## YPS in Pnma, (100) face
r2SCAN results
adsorption energy of NH3 by r2SCAN: -1.11 eV